NH2/OH/NH-terminated a-Si2N2O (1.7, 3.4 and 3.4 groups/nm², respectively), etch step (*N)(*O)2Si(NH2) + HCl(g) → (*N)(*O)2SiCl + NH3(g) (HCl replacing NH2), at the Si that starts bonded to O at 1.63, O at 1.64, N at 1.71 and N at 1.72 Å, whose 1.71 Å bond breaks, 1.18 nm² cell by r²SCAN+rVV10 (remark: one patch of a glass that a learned potential made; one site of one small amorphous model; the surface is metastable, as it has a lower form) => slab valence band maximum (VBM) including surface states, relative to vacuum, before reaction -5.58 eV, vacuum-referenced lowest unoccupied eigenvalue of the slab prior to the step -1.14 eV
clean (010) surface of β-Ga2O3, C atom (bonded to 2 H, C and S) of intact adsorbed EtSH, coverage 0.73 per nm² by r²SCAN ΔSCF on r²SCAN+rVV10 geometries (remark: its lab check passed, but had no case like this; the surface is metastable, as it has a lower form; at best metastable, as a reacted form is lower) => binding energy Eb of the carbon 1s level with respect to the vacuum level of the surface without adsorbates (calibrated to one measured line) 291.72 eV
zinc-blende CdS (F-43m), substitutional I on the S site (IS) by r2SCAN => Bader charge of the I atom in charge state +1 -0.43 e
Sr5Hf4O13 in the Ruddlesden-Popper structure, stress-free, space group Cmc21, the ideal Ruddlesden-Popper cell's axes a ≤ b by LDA (remark: the same calculation in r2SCAN+rVV10 missed its lab check) => frequency of the soft mode polarized along a 137 cm^-1, soft phonon frequency for polarization along b 137 cm^-1, polar soft-mode frequency ωSM along c 146 cm^-1, Δε_soft/ε_ion along a 0.11, fractional soft-mode contribution to ε_ion along b 0.11, soft-mode share of the c-axis lattice permittivity 0.14
bare WC(0001), ending in W, ordered monolayer of the thiol C6H6S (R-SH → RS* + ½ H2, R = phenyl) by optB88-vdW on rev-vdW-DF2 geometries (remark: not checked against measurements; a small difference, which magnifies errors; at one density or more, a ring has leant over, and binds through its carbons) => energy change per molecule added on taking the packing density from 3.42 to 3.90 per nm² (negative if energy is released) -4.0 eV, energy change per molecule added on taking the packing density from 3.90 to 4.55 per nm² (negative if energy is released) -1.8 eV
aqueous cleavage of the Si-Si bond of SiF-Si at a corner of a ten-atom cage cut from silicon and capped with H, as on a (111) face (a cluster model of silicon) by acid hydrolysis with H3O⁺, 3 further explicit waters, etchant at 1 mol/L, a second alternative to the lowest path found, associative path by ωB97M-V/SMD//B3LYP-D4 (remark: this method missed its lab check; a structure keeps a stray imaginary mode; probably too high, as the hydronium must stay beside the bond) => ΔG‡(25 °C, largest rise from reactants or any earlier minimum) 168.0 kJ/mol
gaseous RuH(cymene)(SH), cymene: p-cymene by ωB97X-D3(BJ) => permanent electric dipole moment (μ) 4.70 D
non-crystalline In-Ga oxide of metal composition In:Ga = 1:1, O atom (bonded to 3 In and 1 Ga; 3.34 Å from the defect) at interstitial H (charge +1; as a hydroxyl; nearest metals In at 2.6 Å, In at 2.6 Å, In at 3.0 Å, In at 3.4 Å and In at 3.4 Å) by LAK on r²SCAN geometries (remark: such values missed their lab check; a learned potential made the glass; the sign means little, as η is near 1) => ¹⁷O C_Q 2.33 MHz
α-cristobalite SiO2(101) with 2.4 OSiMe3 and 2.4 OH per nm², N atom (in a molecule with no bond to the surface; bonded to H, C and N; donating an H bond to O) of intact adsorbed 1,2,4-triazole, coverage 0.61 per nm² by PBEsol ΔSCF on r²SCAN+rVV10 geometries (remark: its lab check passed, but had no case like this; one of several forms of this termination) => binding energy Eb of the nitrogen 1s level with respect to the vacuum level of the surface without adsorbates (calibrated to one measured line) 406.26 eV
regular Ge-Ge bond with an added H atom near the nitrided GeO2/Ge(001) interface, 1.1 Å into the Ge from interface 2 by HSE06 (remark: one site in one model; the passivant doesn't stay bonded at the defect; not checked against measurements) => binding energy referenced to interstitial hydrogen 7.2 Å inside the germanium (positive when bound, Fermi level at the germanium valence band edge) 1.46 eV, Eb (relative to H_i at 7.2 Å depth in Ge, EF = EV + Eg/2 of Ge, positive if bound) 1.46 eV
BeSe (F-43m), cleavage on the (111) plane, cut between atomic planes 2.24 Å apart, with Be outermost on one side and Se on the other by r²SCAN+rVV10 on r²SCAN geometries (remark: not checked against measurements) => ideal cleavage strength (rigid separation, estimated at the opening where the r2SCAN stress peaks) 19.4 GPa
single F-for-O substitution in amorphous-phase InGaZnO4, at an O site originally bonded to Ga at 1.85 Å, Ga at 1.86 Å, Zn at 2.11 Å by DD-PBE0 (remark: a learned potential made the glass; not checked against measurements; one site in one model) => Fermi level, counted upwards from the conduction band minimum, at which the ion takes two electrons and parts into a neutral O vacancy and a distant ion (charge +1) 0.12 eV
inward hopping of H at the Cu (100) facet, the most weakly bound atom of an adsorbed layer of 15.4 H atoms/nm² (9 per cell), with the others left on the surface, from its most stable site on the surface to that up to 2.15 Å deep by RPBE on rescaled rev-vdW-DF2 geometries (remark: not checked against measurements; a lower minimum on the outer side makes the barrier from there higher; the saddle leads to a state with another adatom moved) => effective barrier for the overall process, ZPE not included 0.22 eV
Zn_6 on single-layer MoSe2, unreacted with the surface by HSE06+D3(BJ)//r²SCAN+rVV10 (remark: the same calculation in r2SCAN+rVV10 missed its lab check; a larger cell may hold a lower, longer shape) => ΔE(upright or heaped − flat-lying) 0.45 eV
ordered In0.25Al0.75As (P-43m), Cu in an interstitial position (Cu_{i}), an ordered alloy by r²SCAN with HSE06 band edges (remark: a lower state may be missing; a charge may not be stable; such peaks were too low in GaN) => peak photon energy emitted if hole capture by the 0 charge state is radiative 1.50 eV
one C atom + pristine 1L-WS2 (1H phase, no substrate) by RPBE-D3(0) on r²SCAN+rVV10 geometries (remark: r2SCAN+rVV10 missed the one such barrier measured; a trap on the path costs more to leave; the top is a crossing of two spin states, not a saddle; partly strain, at r2SCAN+rVV10's lattice constant) => ΔE‡ for passage through the sheet (from the landing site) 0.90 eV
gaseous SnMe(OMe)2, name: dimethoxo(methyl)tin by CCSD(T)//ωB97X-D3(BJ) (remark: not checked against measurements) => vertical ionization energy 7.86 eV, adiabatic ionization energy 6.96 eV, E(neutral) − E(anion) with both at the neutral equilibrium geometry 1.81 eV, EA_adiab 2.49 eV, vertical detachment energy of the anion 2.97 eV
amorphous HfO2 with 6.7 F atoms/nm², surface O atom (bonded to Hf, and to Mo of the adsorbate; 2.5 Å below the adsorbate-free surface's top heavy atom) beside intact adsorbed MoF6, coverage 0.84 per nm² by HSE06 ΔSCF on r²SCAN+rVV10 geometries (remark: its lab check passed, but had no case like this; one small patch, and a learned potential made the glass; the surface is metastable, as it has a lower form; a bond of the surface opens; less sure, as electrons probably drifted into a level that the hole pulls down) => binding energy Eb of the oxygen 1s level with respect to the vacuum level of the surface without adsorbates (calibrated to one measured line) 537.15 eV, XPS chemical shift of O 1s from the substrate component 1.52 eV
3C-SiC (F-43m), Cu on Si's site, 3C polytype, charge +1, spin 1, about C3v symmetry, nucleus: Cu with 4 C at 2.00 to 2.03 Å, part of the defect and with the most spin by PBEsol on HSE06 geometries (remark: transition-metal guests' couplings missed their lab check; much of the isotropic part may be the PAW potential's error; the orbital term is left out, and may be large) => ⁶³Cu isotropic hyperfine constant -65.3 MHz
alpha-Al2O3, substitutional Hf on the Al site next to substitutional La on the Al site (HfAl–LaAl), charge +2, spin 1/2, about C1 symmetry, nucleus: O with 4 Al at 1.83 to 1.97 Å, 2.73 Å from the atom with the most spin by DD-PBE0 on HSE06 geometries => ¹⁷O Fermi contact term -4.58 MHz, ¹⁷O anisotropic hfi parameter (A∥ − a)/2 -4.48 MHz, ¹⁷O quadrupolar coupling constant CQ 2.20 MHz, atomic spin population (Voronoi partitioning) 0.023 electrons
V-Al compound VAl3 (I4/mmm), D022 structure, in tension along [001], other stresses relaxed by r2SCAN (remark: run without spin, though a magnetic state lies lower at the highest stress) => lateral strain in the [100] direction at 1% elongation -0.1 %, lateral strain in the [100] direction at 2.5% elongation -0.3 %, lateral strain in the [100] direction at 5% elongation -0.6 %, lateral strain in the [100] direction at 7.5% elongation -0.8 %, lateral strain in the [100] direction at 10% elongation -0.9 %, lateral strain in the [100] direction at 12.5% elongation -1.0 %
m-phase HfO2(001) on an amorphous SiO2 layer, O atom (bonded to 4 Hf at 2.17 to 2.22 Å; 3.2 Å from the defect's centre; 2.6 Å into the monoclinic HfO2 from the interface) at an O vacancy (charge +1; spin moment 1 μB; 0.8 Å into the monoclinic HfO2 from the interface) in a stack by HSE06 ΔSCF (remark: atoms' shifts narrowly missed their lab check; one small model of the interface; the mean of any spin-split line) => ΔEB(O 1s) relative to the same atom in the defect-free system 0.39 eV
hydroxylated hexagonal La2O3(0001) surface with 10.0 OH/nm², reaction O-AlMe(OiPr)* + H2O → O-Al(OH)(OiPr)* + CH4 (co-reactant's ligand exchange; following O-H* + AlMe2(OiPr) → O-AlMe(OiPr)* + CH4; the grafted Al is bonded to one O and one OH of the surface), 1.20 nm² cell by rev-vdW-DF2//r²SCAN+rVV10 (remark: r2SCAN+rVV10 missed its lab check on barriers) => activation barrier relative to the adsorbed state 1.12 eV, transition state energy with respect to the isolated reactants 0.43 eV, barrier for the back reaction of the adsorbed products 2.16 eV
polar orthorhombic (Pca21) Hf0.5Zr0.5O2 with Lu on 6.25% of the cation sites and compensating vacancies on 1.56% of the O sites, (111) film at -2% biaxial strain, one quasi-random Hf15Zr15Lu2O63 cell, uniform polarization reversal through the tetragonal structure by HSE06 on r²SCAN+rVV10 geometries => theoretical bandgap energy (at the transition state) 5.33 eV